Computed values

When rhombohedral Cs₂Ag₃BH₄ in R3m, #160 is calculated with r2SCAN+rVV10, for the best-conducting or the mean polarisation, the energy of the lowest plasmon for the best-conducting or the mean polarisation is 1.11 eV.
When RbKNa2O2 in Pmma is calculated with DFT (r2SCAN), the formation energy is -1.23 eV per atom.
We ran phonons alone in r2SCAN, at 300 K on hexagonal K₃Pd₄Au₁₁ in P6/mmm, #191 and found that its mean free path of electrons at 300 K in r2SCAN is 16.1 nm.
When α-CsPbI₃ is calculated with r2SCAN+rVV10, the lowest optical vibration is 12 cm⁻¹ and the top vibration frequency is 133 cm⁻¹.
We ran DFT (r2SCAN) on SrV2O6 in C2/m and found that its electronic permittivity by r2SCAN is 3.74.
When cubic Li₉NS₃ in Pm3̄m, #221 is calculated with the Bethe-Salpeter equation (on r2SCAN's bands), the total oscillator strength of the first bright exciton is 0.52 per nm³, the height of the lowest singlet exciton above the lowest triplet is 58.7 meV, the best-polarised oscillator strength of the first bright exciton is 0.5 per nm³, the binding energy of the lowest singlet exciton by the Bethe-Salpeter equation is 0.325 eV, the separation of the first bright exciton from the lowest singlet is 14 meV and the separation of the lowest singlet from the first that isn't dark is 14 meV.
We ran HSE06 with spin-orbit coupling on orthorhombic CsHgI₃ in Pmm2, #25 and found that its band gap with spin-orbit coupling in HSE06 is 1.97 eV, its spin splitting at the valence edge in HSE06 is 13 meV, its Rashba coefficient of the valence edge in HSE06 is 0.48 eV Å, its share of the valence edge's spins on one axis in HSE06 is 100 %, its overall share of the valence edge's spins on one axis in HSE06 is 100 % and its spin splitting at the conduction edge in HSE06 is 11 meV.
We ran hybrid DFT (HSE06) on orthorhombic TaOI₂ in Pmma, #51 and found that its computed band gap is 1.68 eV.
We ran r2SCAN+rVV10 on AlB2-type TiB2 in P6/mmm and found that its computed band gap is 0.00 eV. Experiment gives it a band gap of 0 eV (a metal, no gap).
We ran hybrid DFT (HSE06) on Pb2ZrTiO6 in P4mm and found that its computed band gap is 3.46 eV.
When monoclinic Pr₂Ta₂O₇Cl₂ in C2/m, #12 is calculated with DFT (r2SCAN), the static dielectric constant is 25.1.
When rhombohedral Cs₂Ta₃ReO₁₂ in R3m, #160 is calculated with hybrid DFT (HSE06), the formation energy is -2.52 eV per atom.
When tetragonal AuGa₅ in I4/mcm, #140 (wavelength: 633, thickness: 10) is calculated with DFT-PBEsol, the least plasma energy over polarisations is 4.99 eV, the reflectance at 633 nm is 79 %, the plasmonic quality −ε1/ε2 at 633 nm is 0.84, the lightness L* is 92, the redness a* is -1 and the yellowness b* is 0.00.
We ran DFT (r2SCAN) on cubic Ag₄Al₃Si₃O₁₂Cl in P4̄3n, #218 and found that its net magnetic moment is 0.00 μB per atom.
When orthorhombic LiAcTi₂O₆ in Pmm2, #25 is calculated with r2SCAN+rVV10, the net magnetic moment is 0.00 μB per atom.
We ran DFT (r2SCAN) on rhombohedral Nb₂In₇C in R3m, #160 and found that its density is 7.56 g/cm³, its cohesive energy is 3.92 eV/atom and its states at Fermi level is 0.36 per eV per atom.